1. orthorhombic InAu5Ag6 [Immm]: DFT (r2SCAN) DOS at EF 0.26 per eV per atom